First-principles data

rocksalt MgO with 2 Mg replaced by Be in a supercell of 16 formula units, one quasi-random cell, stress-free, space group Cm, pseudocubic axes a ≤ b ≤ c, single domain at 0 K and fixed strain; DFT-LDA (remark: the same calculation in r2SCAN+rVV10 missed its lab check; r2SCAN+rVV10 misses the rise in permittivity seen in real (Be,Mg)O films); smallest principal static dielectric constant ε<sub>s</sub>,min 9.20; middle eigenvalue of ε<sub>static</sub> 10.0; static dielectric constant ε<sub>s</sub> (largest principal component) 10.4
rutile TiO2 with 2 Al for Ti and 1 O vacancy in 16 formula units, one quasi-random cell, stress-free, space group Cm, the ideal rutile cell's axes a ≤ b, single domain at 0 K and fixed strain; GGA-PBEsol (remark: the same calculation in r2SCAN+rVV10 missed its lab check; the cell is polar, so this may be a frozen ferroelectric's response; undoped rutile TiO2 comes out much too soft); smallest principal static dielectric constant ε<sub>s</sub>,min 72.4; middle eigenvalue of ε<sub>static</sub> 191; static dielectric constant ε<sub>s</sub> (largest principal component) 252
8-formula-unit anatase TiO<sub>2</sub> cell containing 1 Bi_Ti and 1 F_O, lowest arrangement found, stress-free, space group P1, the ideal anatase cell's axes a ≤ b, single domain at 0 K and fixed strain; GGA-PBEsol (remark: the same calculation in r2SCAN+rVV10 missed its lab check; functionals give different space groups; the cell is polar, so this may be a frozen ferroelectric's response); smallest principal static dielectric constant ε<sub>s</sub>,min 28.9; middle eigenvalue of ε<sub>static</sub> 43.9; static dielectric constant ε<sub>s</sub> (largest principal component) 120
perovskite SrHfO3, (001) film at -1% biaxial strain, space group P21/m, pseudocubic axes a ≤ b, single domain at 0 K and fixed strain; GGA-PBEsol (remark: not checked against measurements); smallest principal static dielectric constant ε<sub>s</sub>,min 24.9; middle eigenvalue of ε<sub>static</sub> 28.0; static dielectric constant ε<sub>s</sub> (largest principal component) 32.0
(Mg, F) co-doped rutile TiO<sub>2</sub> with 1 Mg replacing Ti and 2 F replacing O in 8 formula units, lowest arrangement found, stress-free, space group C2/m, the ideal rutile cell's axes a ≤ b, single domain at 0 K and fixed strain; DFT-LDA (remark: the same calculation in r2SCAN+rVV10 missed its lab check; functionals disagree over twofold along one direction; undoped rutile TiO2 comes out much too soft); smallest principal static dielectric constant ε<sub>s</sub>,min 42.5; middle eigenvalue of ε<sub>static</sub> 93.1; static dielectric constant ε<sub>s</sub> (largest principal component) 141
Ba-substituted perovskite SrTiO<sub>3</sub> (1 Ba on Sr sites per 4 formula units), (110) film at -2% biaxial strain, space group Pmm2, pseudocubic axes a ≤ b, single domain at 0 K and fixed strain; GGA-PBEsol (remark: the same calculation in r2SCAN+rVV10 missed its lab check; functionals disagree over twofold along one direction; functionals disagree on how polar it is; for one orientation of the dopants; the cell is polar, so this may be a frozen ferroelectric's response; omits the quantum motion that keeps real SrTiO3 non-polar); smallest principal static dielectric constant ε<sub>s</sub>,min 115; middle eigenvalue of ε<sub>static</sub> 127; static dielectric constant ε<sub>s</sub> (largest principal component) 137
perovskite-type SrHfO<sub>3</sub> co-doped on the Hf sublattice with 1 Sc and 1 Ta per 8 formula units, lowest arrangement found, stress-free, space group P-1, pseudocubic axes a ≤ b ≤ c, single domain at 0 K and fixed strain; GGA-PBEsol (remark: the same calculation in r2SCAN+rVV10 missed its lab check); smallest principal static dielectric constant ε<sub>s</sub>,min 30.7; middle eigenvalue of ε<sub>static</sub> 32.2; static dielectric constant ε<sub>s</sub> (largest principal component) 35.3
perovskite SrTiO<sub>3</sub> supercell of 8 formula units with 1 Ti replaced by Zn and 1 O removed, lowest arrangement found, stress-free, space group P1, pseudocubic axes a ≤ b ≤ c, single domain at 0 K and fixed strain; GGA-PBEsol (remark: the same calculation in r2SCAN+rVV10 missed its lab check; a very soft mode makes the permittivity uncertain along one axis; functionals disagree over twofold along one direction; the cell is polar, so this may be a frozen ferroelectric's response; omits the quantum motion that keeps real SrTiO3 non-polar); smallest principal static dielectric constant ε<sub>s</sub>,min 192; middle eigenvalue of ε<sub>static</sub> 256; static dielectric constant ε<sub>s</sub> (largest principal component) 1230
rutile TiO2 with 1 Al for Ti and 1 Ta for Ti in 8 formula units, lowest arrangement found, (110) film at -2% biaxial strain, space group Cm, the ideal rutile cell's axes a ≤ b, single domain at 0 K and fixed strain; DFT-LDA (remark: the same calculation in r2SCAN+rVV10 missed its lab check; for one orientation of the dopants; the cell is polar, so this may be a frozen ferroelectric's response; undoped rutile TiO2 comes out much too soft); smallest principal static dielectric constant ε<sub>s</sub>,min 37.7; middle eigenvalue of ε<sub>static</sub> 53.4; static dielectric constant ε<sub>s</sub> (largest principal component) 95.5
B-doped rutile TiO<sub>2</sub> with 1 B replacing Ti and 1 interstitial H per 8 formula units, lowest arrangement found, stress-free, space group P1, the ideal rutile cell's axes a ≤ b, single domain at 0 K and fixed strain; r2SCAN+rVV10 with PBEsol's Born charges and ε∞ (remark: this method missed its lab check; the cell is polar, so this may be a frozen ferroelectric's response; undoped rutile TiO2 comes out much too soft); smallest principal static dielectric constant ε<sub>s</sub>,min 60.6; middle eigenvalue of ε<sub>static</sub> 66.0; static dielectric constant ε<sub>s</sub> (largest principal component) 106
perovskite SrTiO3 with 1 In for Ti and 1 Nb for Ti in 4 formula units, lowest arrangement found, stress-free, space group P1, pseudocubic axes a ≤ b ≤ c, single domain at 0 K and fixed strain; r2SCAN+rVV10 with PBEsol's Born charges and ε∞ (remark: this method missed its lab check; functionals disagree on how polar it is; the cell is polar, so this may be a frozen ferroelectric's response; omits the quantum motion that keeps real SrTiO3 non-polar); smallest principal static dielectric constant ε<sub>s</sub>,min 56.5; middle eigenvalue of ε<sub>static</sub> 77.7; static dielectric constant ε<sub>s</sub> (largest principal component) 147
(001)-oriented rock-salt MgO/BeO superlattice, 1 and 1 cation planes in turn, stress-free, space group P21, pseudocubic axes a ≤ b, single domain at 0 K and fixed strain; DFT-LDA (remark: not checked against measurements; the rock-salt cell is probably only metastable; r2SCAN+rVV10 misses the rise in permittivity seen in real (Be,Mg)O films); smallest principal static dielectric constant ε<sub>s</sub>,min 6.82; middle eigenvalue of ε<sub>static</sub> 8.05; static dielectric constant ε<sub>s</sub> (largest principal component) 8.20